DFT-HSE06 run on Tl₃UI₂F₆ in C2/m finished: theoretical band gap = 1.78 eV
DFT-r2SCAN run on Ti₅Si₂P in I4/mcm finished: mean Bader basin volume (Ti) = 11.6 Å³, mean Bader basin volume (Si) = 19.6 Å³, mean Bader basin volume (P) = 22.4 Å³
DFT-r2SCAN run on CuAgAu₃ in C2/m finished: electrons per atom (filled shells, Cu 3d) = 9.8, band centre from the Fermi level (filled shells, Cu 3d) = -2.32 eV, electrons per atom (filled shells, Ag 4d) = 9.9, band centre from the Fermi level (filled shells, Ag 4d) = -4.78 eV, electrons per atom (filled shells, Au 5d) = 9.8, band centre from the Fermi level (filled shells, Au 5d) = -4.39 eV
DFT-r2SCAN run on MnRhPt₃ in Cmcm finished: states at Fermi level with spin-orbit coupling = 0.87 per eV per atom, cohesive energy with spin-orbit coupling = 5.13 eV/atom
r2SCAN+U run on Ba₂YWO₆ in R3̄m finished: mean spins with what they induce (W) = 1 μB
DFT-r2SCAN run on RbAlF₄ in P4/mbm finished: quadrupole coupling size (Al) = 9.29 MHz, highest NQR line (Al) = 2.79 MHz
DFT-r2SCAN run on TiRh₄Zn₂Sn in P4/mmm finished: electrons per atom (filled shells, Sn 5s) = 1.3, band centre from the Fermi level (filled shells, Sn 5s) = -9.14 eV, electrons per atom (filled shells, Sn 5p) = 2.9, band centre from the Fermi level (filled shells, Sn 5p) = -4.76 eV
DFT-r2SCAN run on CoNi₃Pt in P2₁/m finished: elastic constant (C11) = 312 GPa, elastic constant (C12) = 166 GPa, elastic constant (C13) = 175 GPa, elastic constant (C22) = 324 GPa, elastic constant (C23) = 165 GPa, elastic constant (C33) = 341 GPa
DFT-HSE06 run on Ag₄Te₃S₈ in R3̄m finished: theoretical band gap with spin-orbit coupling = 0.00 eV
DFT-HSE06 run on Cs2UBr5Cl in I4mm finished: sizes of the largest moments within atomic spheres (U) = 1.87 μB
DFT-r2SCAN run on Mg₅Pd in Pmma finished: permittivity at 633 nm (ε1) = -24, permittivity at 633 nm (ε2) = 13
DFT-r2SCAN run on Tl₂SrNpF₈ in Pmmm, neptunium-237 Mössbauer spectra finished: isomer shift against NpAl2 (Np) = -4 mm/s
DFT-r2SCAN run on Sc₄Cu₃In in R3̄m finished: unscreened plasma energy of free electrons = 4.49 eV, lowest plasmon = 12.92 eV, sunlight absorbed by an opaque piece = 48 %, daylight through a 10 nm film = 39 %, width of hyperbolic range = 0.00 eV, mean interband ε2 from 800 to 2500 nm = 12
DFT-r2SCAN run on SmNi4Sn2 in I4/mcm finished: colour CIELAB (L*) = 74, colour CIELAB (a*) = 3, colour CIELAB (b*) = 3, colour CIELAB (C*) = 4
DFT-HSE06 run on Yb(H2PO2)3 in C2/m finished: theoretical least direct gap = 4.82 eV
DFT-r2SCAN run on Ti₄AlGe₆Si in I4̄m2 finished: electrons per atom (filled shells, Ge 4p) = 2.8, band centre from the Fermi level (filled shells, Ge 4p) = -3.88 eV, electrons per atom (filled shells, Si 3p) = 2.7, band centre from the Fermi level (filled shells, Si 3p) = -4.07 eV
DFT-r2SCAN run on La₂Cu₂Zn₁₅ in R3̄m finished: formation energy = -0.27 eV/atom
r2SCAN+U+rVV10 shifted to the HSE06 gap run on TlHg₂MnCl₈ in P1̄ finished: theoretical onset above band gap = 0.06 eV, onset of direct absorption at 10 per μm = 3.03 eV, direct absorption at 589 nm = 0.00 per μm, efficiency of an ideal solar cell 0.5 μm thick by direct absorption = 15.1 %
r2SCAN+rVV10 run on K₃Tb₂ScS₆ in C2/m finished: volume = 24.7 Å³/atom
DFT-r2SCAN run on Sc4FeRu3 in I4/mmm finished: resistivity times mean free path along worst axis = 25.3 ×10⁻¹⁶ Ω m²
DFT-r2SCAN run on BaNi₂P₄ in Fddd finished: interband ε2 (3 eV) = 12, interband ε2 (5 eV) = 7.5
r2SCAN shifted to the HSE06 gap run on Sr₂LuSbO₆ in R3̄ finished: refractive index at long wavelengths = 1.88, electronic permittivity = 3.55, refractive index at 589 nm = 1.91, birefringence at long wavelengths = 0.021, birefringence at 589 nm = 0.022, Abbe number = 49
r2SCAN+rVV10 run on Ba3Pd2As2 in Immm finished: volume = 28.9 Å³/atom
DFT-r2SCAN run on YRu₆As₄ in P6̄m2 finished: elastic constant (C11) = 362 GPa, elastic constant (C12) = 140 GPa, elastic constant (C13) = 160 GPa, elastic constant (C33) = 317 GPa, elastic constant (C44) = 103 GPa